DFT results

We ran RPBE on r²SCAN+rVV10 geometries on one Pb atom on free-standing monolayer 1H-WS2 with O in place of one S of the upper face (remark: not checked against measurements; assumes that the spin changes freely) and found that its through-layer migration barrier for an atom landing on the upper face, relative to its landing site is 8.67 eV and its through-sheet diffusion barrier from below, starting at the landing site is 8.78 eV.
We ran harmonic transition-state theory on optB88-vdW//rev-vdW-DF2 on the reaction HfH(NH2)CpCl* → HfHCpCl* + NH2* on Hf/N-terminated HfN(100) (remark: the same calculation in rev-vdW-DF2 missed its lab check on barriers) and found that its log₁₀ of the forward rate constant kf (s⁻¹) at 200 °C is 3.9, its log₁₀ of the forward rate constant kf (s⁻¹) at 300 °C is 5.5, its log₁₀ of the forward rate constant kf (s⁻¹) at 400 °C is 6.6 and its log10 of the backward rate constant in site⁻¹ s⁻¹ at 300 °C and unit coverages is 11.4.
We ran optB88-vdW//rev-vdW-DF2 on cleavage of hydrogen from surface-bound NH2, with NH and H both staying adsorbed, on NiAl(100) terminated by aluminum (remark: the same calculation in rev-vdW-DF2 missed its lab check) and found that its ETS − EIS, with the adsorbed reactant as initial state is 1.28 eV.
We ran LDA on perovskite BaTiO3 with 1 Zn for Ba in 8 formula units (stress-free, space group P4mm, pseudocubic axes a ≤ b ≤ c) (remark: not checked against measurements; includes local shifts around the defects) and found that its mean polar displacement Δ_Ti along a is 0.000 Å, its mean polar off-centring of titanium along the b axis is 0.000 Å and its mean polar off-centring of titanium along the c axis is 0.188 Å.
When PtSSe(Se-Pt-S)/PtS2, halfway between AbC AbC and AbC BcA, PtSSe on top and its atoms listed from the bottom (stacking listed bottom to top, anions in uppercase, layers strained to a common in-plane lattice constant) is calculated with optB86b-vdW (remark: not checked against measurements; sensitive to the choice of valence shells), the energy difference ΔE from the AbC AbC configuration is 38.72 meV per unit cell and the van der Waals gap (distance between facing atomic planes) is 3.066 Å.
When a carbon–vacancy defect pair (C_Al–V_O) in alpha-aluminum(III) oxide (No. 167) (net spin moment: 0 μB for charge +1, 1 μB for charge 0, metastable defect configuration for charge +1) is calculated with r2SCAN (remark: it has rearranged away from the named sites; one charge is never the lowest (negative U); such barriers missed their lab check, and real ones can be far lower), the classical thermal barrier for electron capture from the 1D configuration-coordinate model, starting charge state +1 is 0.90 eV, the Marcus activation energy for electron capture by the defect in charge state +1 is 0.88 eV, the classical activation energy for hole capture at charge 0, from the CC diagram is 0.40 eV and the ΔEb for h⁺ capture (Marcus), initial charge state 0 is 0.27 eV.
We ran rev-vdW-DF2 on solid Sr(C17H29)2(thf) (C17H29 has SMILES CC(C)(C)c1cc(C(C)(C)C)[c-](C(C)(C)C)c1) (molecular crystal, sp. gr. P21/c, Z(primitive) = 4, assumed isotypic with the Ba analogue) and found that its D_calc is 1.143 g/cm3 and its length of the unique-axis lattice vector is 23.065 Å.
We ran r2SCAN on a germanium–manganese defect pair (Ge_Ga–Mn_Ga) in wurtzite gallium mononitride (N↑ − N↓ equivalent to 4 μB at q = +1 and 5 μB at q = 0) (remark: such values missed their lab check) and found that its full width at half maximum of the emission band at 0 K for electron capture at charge +1 is 0.46 eV.
We ran r2SCAN on cleavage through a sheet of interstitial H in the (111) plane of Ir (Fm-3m) (31.27 H per nm² or 2 per primitive cell of the plane, neutral cell, cut between atomic planes 2.22 Å apart, with H in the crystal before cleaving) (remark: the guests by themselves already part the crystal) and found that its Bader charge on H is -0.10 e, its minimum H-Ir distance is 1.881 Å and its expansion perpendicular to the sheet is 2.06 Å.
When a Cl atom (bonded to Zn of the surface) of reacted AlCl3 (split into AlCl2 (on O and Zn) and Cl (on Zn)) on hydroxylated wurtzite ZnO(0001) (5.6 bridging OH/nm²) (surface coverage 0.92 nm⁻²) is calculated with r²SCAN ΔSCF on r²SCAN+rVV10 geometries (remark: not checked against measurements; the slab has an unscreened polarization field; other products may be lower), the EB(Cl 2p3/2) − EB(Cl 2p3/2, Cl bonded to Al in AlCl3 gas) is -4.91 eV, the initial-state contribution to the Cl 2p3/2 core-level shift relative to Cl bonded to Al in gas-phase AlCl3 is -2.92 eV and the final-state relaxation contribution to the Cl 2p3/2 chemical shift from chlorine bonded to aluminum in the free AlCl3 molecule is -1.99 eV.
We ran r2SCAN on W (Pm-3n) (A15 structure, in tension along [110], other stresses relaxed) (remark: past the first instability in r2SCAN) and found that its Cauchy stress at 17.5% tensile strain is 35.6 GPa, its Cauchy stress at 20% tensile strain is 36.4 GPa, its Cauchy stress at 22.5% tensile strain is 36.3 GPa and its Cauchy stress at 25% tensile strain is 35.4 GPa.
When polar orthorhombic (Pca21) ZrO2 with Sr on 6.25% of the cation sites and Nb on 12.5% of the cation sites (stress-free, one quasi-random Zr26Nb4Sr2O64 cell, lowest unconstrained path found for polarization reversal in 32 formula units) is calculated with r²SCAN+rVV10, the cell volume per cation at the saddle point is 34.35 Å³ and the theoretical bandgap (at the transition state) is 3.5 eV.